Crystal & Space group & experimental value & Method & Remark & Result \\
\hline
As2Se2S & C2/m & As2Se2S (amorphous): optical gap 1.94 eV & G0W0 with spin-orbit coupling & - & calculated band gap 1.17 eV \\
Co$_{3}$Si & P6$_{3}$/mmc & - & r2SCAN & - & bulk modulus K 217 GPa \\
ZrSb$_{12}$O$_{20}$(310) surface & I23 & - & r2SCAN & perhaps lowered by a distortion & surface energy γ 0.25 J/m² \\
LiBC$_{4}$N$_{4}$ (lithium tetracyanoborate) & P-43m & - & r2SCAN & - & average volume per atom 16.6 Å³/atom \\
HgGa$_{2}$O$_{4}$ & Fd-3m & - & r2SCAN & - & mass density 8.17 g/cc; decomposition energy (negative if stable) 48 meV per atom; cohesion energy 4.06 eV per atom \\
Sm$_{4}$AlSe$_{2}$(130) surface & Cmcm & - & r²SCAN+rVV10 & - & work function 3.23 eV \\
Tl$_{2}$SnSb$_{2}$Se$_{6}$ & P-3 & - & HSE06 with spin-orbit coupling & - & ΔE$_{g}$ (smallest vertical gap minus band gap, HSE06 with SOC) 0.25 eV; HSE06 band gap reduction due to spin-orbit coupling 0.04 eV \\
Ti2ZnN & Cmcm & - & r²SCAN+DMFT at 600 K with a fixed double counting, paramagnetic & - & energy gap from paramagnetic DMFT 0.0 eV; mass enhancement m*/m from DFT+DMFT 1.17; γ$_{DMFT}$ per f.u. 5.3 mJ/(mol K²); largest unscreened (instantaneous) local moment along one axis within DMFT 1.61 μB; largest dynamically screened local magnetic moment along a single axis in the paramagnetic phase (DMFT) 0.11 μB \\
MgAgAs-type TiPtGe & - & - & evGW0 & - & calculated band gap 1.23 eV \\
MnPd$_{4}$ & I4/m & - & r2SCAN & - & E$_{form}$ -0.29 eV per atom \\
half-Heusler ScPdBi(100) surface & - & - & r2SCAN & - & surface energy γ 1.09 J/m² \\
Ta5Mn4Ru & P4/mmm & - & r2SCAN & - & G 126 GPa; elastic modulus (E) 326 GPa \\